| formula | theory | shortest C-Ti distance (adsorbate C, surface Ti) [Å] | length of the longest C-C bond within the adsorbed species [Å] |
|---|---|---|---|
| CH₃CH₂CH₂CH₂ adsorbed on the N/Ti termination of TiN(100) | rev-vdW-DF2 | 2.21 | 1.53 |